yttrium nickel borocarbide (#139), +2% (001) biaxial strain, out-of-plane dimension fixed by DFT (r2SCAN) → average DOS within approximately ±0.2 eV of the Fermi level 0.479 states/eV per atom
NaNiSnO4 (Pmc21) by DFT (r2SCAN) → net spin moment 0.14 μB per atom